Computed values

1. 4H-SnS₂ (#186), two-dimensional (2D) nanosheet, 5 monolayers: PBE+D3 (remark: doubtful) ionization energy 6.56 eV; vs expt.: SnS2 (P-3m1): ionisation energy 6.44 eV (single crystal, 300 K, slight surface contamination, possible band bending, XPS)